First-principles data

[r2SCAN] low-density amorphous InGaZnO4 (5.24 g/cm³), O atom (bonded to 2 In and 1 Zn; to 3 In and 1 Zn without the defect; 3.07 Å from the defect) at an O vacancy (charge +2; the missing O was bonded to 1 In, 1 Ga and 1 Zn; nearest metals Zn at 2.2 Å, Ga at 3.0 Å, Zn at 3.4 Å, In at 3.4 Å and Zn at 3.4 Å) (remark: such values missed their lab check; a learned potential made the glass; the structure isn't a minimum in HSE06; includes a lasting rearrangement of the glass): ¹⁷O NMR quadrupolar coupling parameter C_Q = 5.09 MHz, electric-field-gradient (EFG) asymmetry η = 0.55